Simulation summary

α-Si3N4 (space group #159), Re substitutional on Si (Re_Si), at the 6c position, 4 × N at ⟨d⟩ = 1.74 Å
functional: r²SCAN
distance from the Re atom to its nearest neighbour, N (charge -1): 1.92 Å
displacement of the Re atom from the lattice site (charge -1): 0.42 Å

Si2ON2 (space group Cmc21), Re on Si's site
functional: DD-RSH-CAM
distance from the Re atom to its nearest neighbour, N (charge -3): 1.63 Å
displacement of the Re atom from the lattice site (charge -3): 1.00 Å
distance from the Re atom to its nearest neighbour, N (charge -4): 1.76 Å
displacement of the Re atom from the lattice site (charge -4): 0.56 Å

B-site Re substitutional in a freestanding hexagonal BN sheet
functional: HSE06
remark: such sites, shapes and spins missed their lab check
distance from the Re atom to its nearest neighbour, N (charge -1): 1.94 Å
Bader charge of the Re atom (charge -1): 0.86 e

ordered Sc0.125Al0.875N (space group #8), Re substitutional on Sc (Re_Sc), alloy with an ordered atomic arrangement
functional: HSE06
distance from the Re atom to its nearest neighbour, N (charge -2): 1.84 Å
displacement of the Re atom from the lattice site (charge -2): 0.72 Å